DFT results

Ti2S (space group P63/mmc, #194) by GGA-PBEsol -> DOS within ~0.2 eV of E_F 0.705 states/eV per atom, G_Hill 74.36 GPa, E_Hill 188.7 GPa, second-order elastic constant C11 197.3 GPa, second-order elastic constant C12 87.03 GPa, second-order elastic constant C13 96.92 GPa
Mo3Ir2Cu3 (space group Amm2, #38) by AM05 -> DOS within ~0.2 eV of E_F 1.010 states/eV per atom
L21 YCu2In by HSE06 -> DOS within ~0.2 eV of E_F 0.271 states/eV per atom, mean carrier speed at the Fermi energy 8.154 10⁵ m/s
Pt6AuBi (space group Fm-3m, #225) by SCAN -> DOS within ~0.2 eV of E_F 0.793 states/eV per atom
LaCuNiGe2 (space group I-4m2, #119) by HSE06 -> DOS within ~0.2 eV of E_F 0.337 states/eV per atom
W2NbSb (space group P42/mmc, #131) by GGA-PBEsol -> DOS within ~0.2 eV of E_F 0.526 states/eV per atom, G_Hill 108.1 GPa, E_Hill 281.4 GPa, second-order elastic constant C11 441.9 GPa, second-order elastic constant C12 134.7 GPa, second-order elastic constant C13 149.4 GPa
HfNbW2C4 (space group Cmmm, #65), cell parameters taken from HfNbTi2C4 by HSE03 -> DOS within ~0.2 eV of E_F 0.338 states/eV per atom
ordered Mg0.5Zn0.5Pt (space group P4/mmm, #123) by r²SCAN -> DOS within ~0.2 eV of E_F 0.226 states/eV per atom, directionally averaged bare plasma frequency 6.597 eV, intraband plasma energy for polarisation parallel to the basal plane 6.056 eV, c-axis unscreened plasma energy 7.563 eV, bulk resistivity × MFP, directional mean 12.37 10⁻¹⁶ Ω m², ρ_0λ within the basal plane 14.24 10⁻¹⁶ Ω m²
BaRhAl2 (space group R-3m, #166) by HSE06 -> DOS within ~0.2 eV of E_F 0.610 states/eV per atom, mean carrier speed at the Fermi energy 5.270 10⁵ m/s
Ta2PtAl3 (space group R-3m, #166) by GGA-PBEsol -> DOS within ~0.2 eV of E_F 0.436 states/eV per atom, G_Hill 122.5 GPa, E_Hill 302.9 GPa, second-order elastic constant C11 335.9 GPa, second-order elastic constant C12 97.33 GPa, second-order elastic constant C13 117.3 GPa
CdRhNiHg (space group F-43m, #216) by HISS -> DOS within ~0.2 eV of E_F 0.149 states/eV per atom, G_Hill 55.65 GPa, E_Hill 148.4 GPa, second-order elastic constant C11 189.3 GPa, second-order elastic constant C12 128.0 GPa, second-order elastic constant C44 82.93 GPa
TaMn4Ru (space group F-43m, #216) by HSE06 -> DOS within ~0.2 eV of E_F 0.466 states/eV per atom, G_Hill 124.6 GPa, E_Hill 326.4 GPa, second-order elastic constant C11 419.8 GPa, second-order elastic constant C12 218.6 GPa, second-order elastic constant C44 143.8 GPa
Fe2CuAl3 (space group P4/mmm, #123), -0.75% uniaxial deformation along [110] by LDA -> DOS within ~0.2 eV of E_F 0.852 states/eV per atom, spin polarization ratio near the Fermi energy -11.98 %, maximum site-projected spin moment 0.103 μB
B19 MoRh (space group Pmma, #51), -1.2% uniaxial deformation along [010] by r²SCAN -> DOS within ~0.2 eV of E_F 0.765 states/eV per atom, mean carrier speed at the Fermi energy 5.321 10⁵ m/s, strain energy 3.396 meV/atom, uniaxial stress (tension positive) -6.142 GPa
diiron silicide (space group P-3m1, #164), +0.5% equibiaxial strain in (0001) by HISS -> DOS within ~0.2 eV of E_F 0.196 states/eV per atom, spin polarization ratio near the Fermi energy -12.54 %, maximum site-projected spin moment 3.151 μB
PdFe8 (space group I4/mmm, #139) by PBEsol+SOC -> DOS within ~0.2 eV of E_F 0.725 states/eV per atom, maximum site-projected spin moment 2.646 μB, max. abs. orbital moment on a single atom 0.054 μB
AgCuCl6 (space group R-3, #148) by PBEsol+SOC -> DOS within ~0.2 eV of E_F 0.877 states/eV per atom
RhPd (space group P-6m2) by HSE06 (remark: doubtful: a missing or small moment may come from starting with too little spin, or none) -> DOS within ~0.2 eV of E_F 1.254 states/eV per atom, mean carrier speed at the Fermi energy 3.941 10⁵ m/s
Pd3In (space group Pm-3m, #221) by optB88-vdW -> DOS within ~0.2 eV of E_F 0.846 states/eV per atom, mean carrier speed at the Fermi energy 3.382 10⁵ m/s
Pt5Pd (space group Cmmm, #65), +1.5% shear, axes [001] and [100] by r²SCAN -> DOS within ~0.2 eV of E_F 1.708 states/eV per atom, strain energy 0.716 meV/atom, shear stress σ_s 1.036 GPa
Hf2Co (space group P-3m1, #164) by HSE06 (remark: doubtful) -> DOS within ~0.2 eV of E_F 0.474 states/eV per atom
Mg6InSn (space group P4/mmm, #123) by LDA -> DOS within ~0.2 eV of E_F 0.409 states/eV per atom
BaCaAuAg (space group F-43m, #216) by r2SCAN+SOC -> DOS within ~0.2 eV of E_F 0.637 states/eV per atom, mean carrier speed at the Fermi energy 4.942 10⁵ m/s
Y2B (space group R-3m, #166), cell parameters taken from Y2C by r²SCAN -> DOS within ~0.2 eV of E_F 1.602 states/eV per atom, mean carrier speed at the Fermi energy 1.940 10⁵ m/s